Simulation summary

* gaseous Y(OMe), name: methoxoyttrium: ωB97M-V//ωB97X-D3(BJ) cation relaxation energy (E_relaxed − E_neutral geometry) -0.06 eV